the dissociation of gaseous Sn(NCO)4⁻ into Sn(NCO)3 and NCO⁻ was studied in ωB97M-V//ωB97X-D3(BJ) (remark: not checked against measurements), where its dissociation energy at 0 K equals 2.63 eV.
the gas-phase dissociation SiEt(OMe)2⁻ → SiEt(OMe) + OCH3⁻ was studied in ωB97M-V//ωB97X-D3(BJ) (remark: not checked against measurements), where its dissociation energy at 0 K equals 2.98 eV.
Within ωB97M-V//ωB97X-D3(BJ), the Rh(NO) + CO⁺ product channel in the gas-phase dissociation of Rh(CO)(NO)⁺ (remark: not checked against measurements; unsure, as CCSD(T) disagrees; the double hybrid and the other functionals disagree) is found to have a dissociation energy at 0 K of 7.77 eV.
Within ωB97M-V//ωB97X-D3(BJ), the gas-phase dissociation MoCl4(OMe)⁺ → MoCl4⁺ + OCH3 (remark: not checked against measurements; far from the other functionals) is found to have a dissociation energy at 0 K of 2.25 eV.
Within ωB97M-V//ωB97X-D3(BJ), the gas-phase dissociation MoCl4(NMe2)⁺ → MoCl4 + NMe2⁺ (remark: not checked against measurements; a ground state's spin is unsure; the ion is taken intact, though it has a lower isomer) is found to have a dissociation energy at 0 K of 1.93 eV.
the dissociation of gaseous SiH(NiPr2)⁻ into SiH and NiPr2⁻ was studied in ωB97M-V//ωB97X-D3(BJ) (remark: not checked against measurements; more diffuse functions might bind the anion more), where its dissociation energy at 0 K equals 3.32 eV.
Within ωB97M-V//ωB97X-D3(BJ), the gas-phase dissociation RuBr2(CO)2⁺ → RuBr(CO)2 + Br⁺ (remark: not checked against measurements; a ground state's spin is unsure) is found to have a dissociation energy at 0 K of 4.95 eV.
the gas-phase dissociation nOctSH⁺ → CH3CH2CH2CH2CH2CH2CH2CH2⁺ (rearranged) + SH (parent molecule: 1-octanethiol) was studied in ωB97M-V//ωB97X-D3(BJ) (remark: not checked against measurements), where its dissociation energy at 0 K equals 1.22 eV.
the gas-phase dissociation BMe2(OSiH3)⁺ → BMe(OSiH3) + CH3⁺ was studied in ωB97M-V//ωB97X-D3(BJ) (remark: not checked against measurements), where its dissociation energy at 0 K equals 4.70 eV.
the reaction CFBr3⁺(g, rearranged) → CFBr2⁺(g) + Br(g) was studied in ωB97M-V//ωB97X-D3(BJ) (remark: not checked against measurements), where its dissociation energy at 0 K equals 0.12 eV.
the gas-phase dissociation HfCl3(OPh)⁻ → HfCl3⁻ + OPh was studied in ωB97M-V//ωB97X-D3(BJ) (remark: not checked against measurements), where its dissociation energy at 0 K equals 4.18 eV.
the gas-phase dissociation Ni(OH)(acac)⁻ → Ni(acac)⁻ + OH (acac: acetylacetonato) was studied in ωB97M-V//ωB97X-D3(BJ) (remark: not checked against measurements), where its dissociation energy at 0 K equals 4.45 eV.